Simulation summary

r²SCAN run on amorphous InGaZnO₄ (a-InGaZnO₄), O atom (bonded to 1 In, 1 Ga and 1 Zn; to 1 In, 1 Ga and 2 Zn without the defect; 3.20 Å from the defect) at interstitial H (charge -1; as a hydroxyl; nearest metals Ga at 2.5 Å, Ga at 2.5 Å, Zn at 2.6 Å, Zn at 3.0 Å and In at 3.3 Å) (remark: not checked against measurements; a learned potential made the glass; it may ionize in a larger cell; metals trap two of the electrons, and in HSE06 such forms are almost never as stable as charge +1; includes a lasting rearrangement of the glass; without the cell's charged background, about 0.2 eV higher per unit of positive charge; with the core hole its sign may differ) finished: initial-state O 1s binding energy relative to the average for oxygen in the defect-free film = -0.48 eV, initial-state oxygen 1s core-electron binding energy minus that of the same atom without the defect = -1.61 eV